Calculated properties

At the r²SCAN level, a neutral Mn-on-Rh antisite (8-fold site) in Mg2MnRh3 (space group P4/mmm) (24-atom cell, from the pure elements) shows a formation enthalpy of 0.71 eV.
According to vdW-DF3-opt2, a F-for-P substitution (F_P) (5-fold site) in molybdenum diphosphide (MoP2) (space group #36) (1 in every 24 substituted) (remark: doubtful: it includes the strain energy of another functional's geometry) has a substitution energy of 0.83 eV.
At the HSE level, the (010) facet of MoTa6W5 (space group #71) (20.4 Å slab) shows a calculated band gap Eg of 0.00 eV.
At the r²SCAN level, the (10-10) surface of Sc3As2S (space group P-3m1) (9.8 Å film) shows a work function Φ of 3.90 eV.
At the DFT-LDA level, Ca2Hf3O8 (space group C2/m) shows a CBM effective mass of 0.94 m_0.
At the r2SCAN+D4 level, the (001) facet of AgBaI3 (space group #12) (20.3 Å slab) shows an IP of 5.48 eV.
At the r²SCAN level, a neutral Zn vacancy defect (Vac_Zn) (site 2 of 2) in HfNiRh4Zn2 (space group #123) (cell size N_atoms = 32) shows a mean density of states in a window of roughly ±0.4 eV centred on EF of 0.539 states/eV per atom, a spin polarization near the Fermi level of -15.71 %, a cell spin magnetic moment of 8.425 μ_B and a max. atomic spin moment ms of 1.143 μ_B.
According to GGA-PBEsol, a Ga-for-Nb substitution (Ga_Nb) in niobium(II) oxide (NbO) (space group #221) (1 in every 12 substituted) has a mean density of states in a window of roughly ±0.4 eV centred on EF of 0.354 states/eV per atom.
According to GGA-PBEsol, the (101) facet of Co2Fe6N (space group #139) (12.3 Å slab) has a work function Φ of 4.92 eV.
According to GGA-PBEsol, CoLa2NiO5 (space group #2) (remark: doubtful) has a ΔEf of -2.27 eV atom⁻¹.
At the r2SCAN+rVV10 level, a Li-for-Ge substitution (Li_Ge) in L12 GeNi3 (1 in every 8 substituted) shows a substitution energy of 1.38 eV.
At the DFT-LDA level, a Cl-for-O substitution (Cl_O) (6-fold site) in Ca4F2O3 (space group #12) (1 in every 9 substituted) (remark: doubtful) shows a cell spin magnetic moment of 0.103 μ_B and a max. atomic spin moment ms of 0.004 μ_B.
At the GGA-PBEsol level, a neutral C vacancy defect (Vac_C) in C2SbSiTi4 (space group #187) (cell size N_atoms = 32) shows a mean density of states in a window of roughly ±0.4 eV centred on EF of 0.568 states/eV per atom.
At the OFR2 level, P substituting for Se in In2TeSe (space group R-3m) (14.3% P) shows a mean density of states in a window of roughly ±0.4 eV centred on EF of 0.430 states/eV per atom.
According to r2SCAN+rVV10, a nanosheet of MoSe2Te2V (space group #6) (2-layer stack) has an energy of cleavage of 0.37 J/m2.
At the DD-r2SCANH level, a neutral Y vacancy defect (Vac_Y) in NaP2S6Y (space group #2) (cell size N_atoms = 40) shows a calculated largest spacing between adjacent energy levels near the Fermi level of 1.962 eV, a calculated HOMO-LUMO energy gap ΔEHL of 0.790 eV, a cell spin magnetic moment of 1 μ_B and a max. atomic spin moment ms of 0.316 μ_B.